Calculated properties

- Ge(111) surface with each topmost Ge atom bonded to one H atom, etch step (*Ge)GeHCl2 → *GeCl + GeHCl(g) (GeHCl leaving), 1.25 nm² slab model: r²SCAN+rVV10 (remark: this method missed its lab check on desorption) reaction energy to separated products 1.78 eV, E_des of the gaseous product 0.58 eV
- the reaction cyclo[C(CC)CHCHCHCH]* → CHCHCHCHCCC* on Mo(110) precovered with 10.7 O per nm², 1.12 nm² cell: optB88-vdW//rev-vdW-DF2 (remark: not checked against measurements; the layer rearranges into a higher form than its reference, and a lower one may exist; the layer has a lower arrangement that the search missed) reaction energy for separately adsorbed reactants and products 0.55 eV
- the reaction SiClI* → SiCl* + I* on Sc/Si-terminated ScSi(010) (axes c < a < b): r²SCAN+rVV10//rev-vdW-DF2 (remark: not checked against measurements; a bond is so stretched that an adsorbate may be little more than its pieces) reaction energy for separately adsorbed reactants and products -1.61 eV
- CH₃CH₂I(ads) → CH₃CHI(ads) + H(ads) on Me-amd-precovered (2.5 nm⁻²) Rh(111), 1.57 nm² cell, Me-amd: N,N'-dimethylacetamidinate: RPBE//rev-vdW-DF2 (remark: not checked against measurements) reaction energy for separately adsorbed reactants and products 1.51 eV
- *SiH₄ + *Br → *SiH₃ + *HBr on tetragonal MoSi₂(112), Si-terminated, with 6.5 Br/nm² preadsorbed, lateral cell area: 1.24 nm²: r²SCAN+rVV10//rev-vdW-DF2 (remark: not checked against measurements; the surface itself rearranges; the layer rearranges into a higher form than its reference, and a lower one may exist; the layer has a lower arrangement that the search missed) reaction energy for separately adsorbed reactants and products 1.02 eV
- the reaction Ru(chd)(CO)* → Ru(chd)* + CO* on Ru/Si-terminated CsCl-type RuSi(110) precovered with 14.4 Si per nm², 0.97 nm² cell, chd: 1,3-cyclohexadiene: optB88-vdW//rev-vdW-DF2 (remark: this method puts whole depositions too far uphill; the surface itself rearranges; an adsorbed state may be short-lived) reaction energy for separately adsorbed reactants and products 0.37 eV
- otherwise clean GaN(10-10), with one Si atom in the nearest like top site that isn't bonded to the site, reaction H* + H* → H2(g) (recombinative desorption) at two bonded surface atoms (Ga-H and N-H), 1.32 nm² cell: HSE06-D3(BJ)//r²SCAN+rVV10 (remark: not checked against measurements) reaction energy to the separated products 2.02 eV, E_rxn, adsorbed final state, no desorption 1.82 eV, ΔE_des of the gaseous product 0.20 eV
- dissociation of adsorbed H₂ into 2 adsorbed H on Si-terminated tetragonal WSi₂(112) precovered with F at 7.2 atoms/nm², lateral cell area: 1.24 nm²: r²SCAN+rVV10//rev-vdW-DF2 (remark: not checked against measurements; the surface itself rearranges; may include a further rebuilding of the surface) reaction energy for separately adsorbed reactants and products -0.69 eV
- bare cubic TaN(100), distorted, etch step ClF3(g) → Cl (on 1 Ta) + 3 F (each on 1 Ta) (ClF3 breaking its Cl-F bond), 1.54 nm² cell: rev-vdW-DF2//r²SCAN+rVV10 (remark: not checked against measurements; its electronic state is in doubt; the ideal slab's distortion is peculiar to this cell) energy of the product relative to the separated reactants -14.19 eV
- splitting of CH₂C(O)CC(CH)O* into CH₂C(O)CCO* and CH* on the (211) face of iridium with preadsorbed oxygen at 3.7 × 10¹⁴ cm⁻², lateral cell area: 1.09 nm²: optB88-vdW//rev-vdW-DF2 (remark: not checked against measurements) reaction energy for separately adsorbed reactants and products -0.04 eV
- GaF₃(011̄2), fivefold site, ligand transfer F* + HCl → Cl* + HF, which hands Cl to a top Ga atom (originally bonded to 5 F), A = 2.01 nm² per surface cell: RPBE//r²SCAN+rVV10 (remark: not checked against measurements; the ligand ends on another atom) ΔE (most strongly bound state found → separated products) 0.69 eV
- otherwise clean InAs(110), reaction CH3* + H* → CH4(g) (recombinative desorption) at two top atoms that face each other across a trough (In-CH3 and As-H), 1.57 nm² cell: ωB97M-V//r²SCAN+rVV10 (remark: not checked against measurements) reaction energy to the separated products -0.77 eV, E_rxn, adsorbed final state, no desorption -1.00 eV, ΔE_des of the gaseous product 0.23 eV
- transfer of CH₂CHCH from adsorbed Co(CH₂CHCH) to the Co/Si-terminated CoSi₂(110) surface, leaving Co*: r²SCAN+rVV10//rev-vdW-DF2 (remark: this method puts whole depositions too far uphill) reaction energy for separately adsorbed reactants and products -0.85 eV
- reaction Hf(N(CH3)2)3(Cp)* → Hf(CH3NCH2)(N(CH3)2)2(Cp)* + H* on Si-terminated HfSi(210) (axes b < c < a): rev-vdW-DF2 (remark: this method puts whole depositions too far uphill) reaction energy for separately adsorbed reactants and products -0.43 eV
- amorphous ZrO2, reaction Zr-O + H2S → Zr-SH + H-O of one molecule with one Zr-O bond, at one 2.04 Å bond picked as typical, with the attacked Zr bonded to 6 O, and the leaving O to 3 Zr at angles of 106° and 142° to the bond: rev-vdW-DF2 on r²SCAN+rVV10 geometries (remark: the same calculation in r2SCAN+rVV10 missed its lab check on reaction energies; a learned potential made the glass; other bonds change too; the search is unsure in glasses with a metal; the attacked bond doesn't fully break) energy of reaction from the separated gas molecule and glass, negative when energetically favored 1.55 eV
- splitting of chemisorbed SiFCH₃ into adsorbed SiCH₃ and a fluorine adatom on Si-terminated Mo₅Si₃(110): RPBE//rev-vdW-DF2 (remark: not checked against measurements) reaction energy for separately adsorbed reactants and products 0.27 eV
- (101)-oriented alpha-cristobalite SiO₂ with a silanol number of 4.9 OH/nm2 (all single silanols), reaction O-SiH2(NEt2)* + OH → O-SiH2(NEtCHMe)* + H2O (hydrogen abstraction by a radical; following O-H* + SiH2(NEt2)2 → O-SiH2(NEt2)* + HNEt2; the grafted Si is bonded to one O of the surface), lateral cell size 1.63 nm²: rev-vdW-DF2//r²SCAN+rVV10 (remark: not checked against measurements) energy of the separated products relative to the separated reactants -1.25 eV, ΔE (separated reactants → adsorbed products, before desorption) -1.49 eV, energy required to desorb the gaseous product 0.24 eV
- reaction HI* → H* + I* on Ru(0001) precovered with 0.6 cymene per nm², 1.59 nm² cell, cymene: p-cymene: rev-vdW-DF2 (remark: not checked against measurements; an adsorbed state may be short-lived) reaction energy for separately adsorbed reactants and products -2.19 eV
- Ta(110) + 3.3 F nm⁻² (terrace), etch step *TaF + *F → TaF2(g) (the Ta is an adatom, and takes F from the terrace), A = 1.23 nm² per surface cell: rev-vdW-DF2//r²SCAN+rVV10 (remark: not checked against measurements; its electronic state is in doubt) energy of reaction to the adsorbed products, desorption energy not included 0.06 eV, reaction energy to the adsorbed product in its most stable configuration found -0.57 eV
- CF₂C(O)CHC(CF₃)O* → CF₂C(O)CC(CF₃)O* + H* on η2-CuAl(001) (Al/Cu-terminated, axis convention b < c < a): optB88-vdW//rev-vdW-DF2 (remark: not checked against measurements) reaction energy for separately adsorbed reactants and products 0.61 eV
- ligand dissociation over Al-terminated NiAl(100) (*Ni(CH₃C(O)CHC(CH₂)O) → *Ni + *CH₃C(O)CHC(CH₂)O): rev-vdW-DF2 (remark: this method puts whole depositions too far uphill) reaction energy for separately adsorbed reactants and products -0.36 eV
- reaction Al(N(CH3)2)I* → Al(N(CH3)2)* + I* on Al/Cu-terminated θ-CuAl2(101): optB88-vdW//rev-vdW-DF2 (remark: this method puts whole depositions too far uphill) reaction energy for separately adsorbed reactants and products 0.09 eV
- reaction Ti(N(CH3)2)2Cl2* → Ti(N(CH3)2)2Cl* + Cl* on Si-terminated C49-TiSi2(021) (axes a < c < b): r²SCAN+rVV10//rev-vdW-DF2 (remark: this method puts whole depositions too far uphill) reaction energy for separately adsorbed reactants and products -0.47 eV
- GeSe glass, reaction Ge-Ge + H2S → Ge-SH + H-Ge of one molecule with one Ge-Ge bond, site-averaged over 3 representative bonds: r²SCAN on r²SCAN+rVV10 geometries (remark: the same calculation in r2SCAN+rVV10 missed its lab check on reaction energies; a learned potential made the glass; many such bonds gave no path; at some sites the attacked bond doesn't fully break; at some sites it includes a lasting rearrangement of the glass) energy of reaction from the separated gas molecule and glass, negative when energetically favored 1.13 eV